DFT results

[r2SCAN+rVV10] Ti2AlB2 (R-3m): cell volume per atom = 12.0 Å3/atom
[r2SCAN+rVV10] RbGeTaS₅ (P1̄, no. 2): cell volume per atom = 24.8 Å3/atom
[r2SCAN+rVV10] KCuAl₂Se₄ (Ama2, no. 40): cell volume per atom = 25.7 Å3/atom
[r2SCAN meta-GGA] BaSrHg4 (P6/mmm): cell volume per atom = 30.6 Å3/atom
[r2SCAN meta-GGA] SrNiZnSi (Cmcm, no. 63): cell volume per atom = 19.3 Å3/atom
[GGA-PBEsol] AgSeS (Pmn21): cell volume per atom = 20.9 Å3/atom
[GGA-PBE] Mg₂Hg₂In (I4mm, no. 107): cell volume per atom = 22.9 Å3/atom
[r2SCAN meta-GGA] Li₈ZrO₆ (R3̄, no. 148): cell volume per atom = 8.8 Å3/atom